Computed values

binary-encounter-Bethe (BEB) theory on Hartree-Fock orbitals with an ωB97M-V threshold run on gaseous c-C3F6, name: hexafluorocyclopropane (remark: not checked against measurements) finished: electron energy at the ionization cross section maximum = 122 eV
binary-encounter-Bethe (BEB) theory on Hartree-Fock orbitals with an ωB97M-V threshold run on gaseous pyrrole (remark: not checked against measurements) finished: electron energy at the ionization cross section maximum = 74 eV
binary-encounter-Bethe (BEB) theory on Hartree-Fock orbitals with an ωB97M-V threshold run on gaseous CHF=CH, name: 2-fluorovinyl radical (remark: not checked against measurements) finished: electron energy at the ionization cross section maximum = 91 eV
binary-encounter-Bethe (BEB) theory on Hartree-Fock orbitals with an ωB97M-V threshold run on gaseous nBuSH, name: 1-butanethiol (remark: not checked against measurements) finished: electron energy at the ionization cross section maximum = 72 eV
binary-encounter-Bethe (BEB) theory on Hartree-Fock orbitals with an ωB97M-V threshold run on gaseous SnO, name: tin monoxide (remark: not checked against measurements; its ionization threshold is unsure) finished: electron energy at the ionization cross section maximum = 67 eV
binary-encounter-Bethe (BEB) theory on Hartree-Fock orbitals with an ωB97M-V threshold run on gaseous GaF, name: gallium monofluoride (remark: not checked against measurements) finished: electron energy at the ionization cross section maximum = 94 eV
binary-encounter-Bethe (BEB) theory on Hartree-Fock orbitals with an ωB97M-V threshold run on gaseous CF3COMe, name: 1,1,1-trifluoroacetone (remark: not checked against measurements) finished: electron energy at the ionization cross section maximum = 107 eV
binary-encounter-Bethe (BEB) theory on Hartree-Fock orbitals with an ωB97M-V threshold run on gaseous NHMe, name: methylaminyl radical (remark: not checked against measurements; its ionization threshold is unsure) finished: electron energy at the ionization cross section maximum = 80 eV
binary-encounter-Bethe (BEB) theory on Hartree-Fock orbitals with an ωB97M-V threshold run on gaseous SiO2, name: silicon dioxide (remark: not checked against measurements) finished: electron energy at the ionization cross section maximum = 90 eV
binary-encounter-Bethe (BEB) theory on Hartree-Fock orbitals with an ωB97M-V threshold run on gaseous N2F2, name: difluorodiazene (remark: not checked against measurements) finished: electron energy at the ionization cross section maximum = 116 eV
binary-encounter-Bethe (BEB) theory on Hartree-Fock orbitals with an ωB97M-V threshold run on gaseous CO2, name: carbon dioxide (remark: not checked against measurements) finished: electron energy at the ionization cross section maximum = 105 eV
binary-encounter-Bethe (BEB) theory on Hartree-Fock orbitals with an ωB97M-V threshold run on gaseous Me2S, name: dimethyl sulfide (remark: not checked against measurements) finished: electron energy at the ionization cross section maximum = 68 eV